Formula  Space group  Theory  Onset of direct absorption at 1 per μm [eV]  Theoretical onset above band gap [eV]  Onset of direct absorption at 10 per μm [eV]  Direct absorption at 589 nm [per μm]  Efficiency of an ideal solar cell 0.5 μm thick by direct absorption [%]
C16H12N6Pd  P2_1/c  r²SCAN+rVV10 shifted to the HSE06 gap  3.36  0.05  3.73  0.00  1.9
CoCl2·6H2O  C2/m  r²SCAN+U+rVV10 shifted to the HSE06 gap  5.16  0.19  7.15  0.00  0.0